Computed values

- ScInSi2O7 in C2/c: AM05 conduction-band effective mass 0.47 m_e
- Al2Ga in I4/mmm, tetragonal, under an applied pressure of 4 GPa: revPBE cell volume per atom 16.3 Å3/atom
- NiIrSi in F-43m, cubic: PET-OMat-S (machine-learned potential) (remark: without LO-TO splitting) ω_max(Γ) 253 cm⁻¹
- Eu2IrZn2Al9 in Cmcm: PBE+U magnetic moment per atom 0.00 μ_B/atom
- InSbCl3I3 in P3, trigonal: PBE+D3(BJ) bulk modulus B 11 GPa
- VNF in Cmmm, on the lattice of NbNF: HSE06 largest on-site spin moment 1.522 μB
- BiCs2AsO4 in C2, monoclinic: PBE average of the 4 shortest interatomic distances from the As site 1.997 Å
- NiRuSi4 in R-3m, rhombohedral: PBEsol density of states within about 0.2 eV of the Fermi energy 0.346 states/eV per atom